First-principles data

vdW-DF2 gives adsorbed NH2 on bare Nb(110) (molecular adsorption, coverage 0.81 nm⁻²) a shortest N_ads–Nb_surf bond distance of 2.30 Å.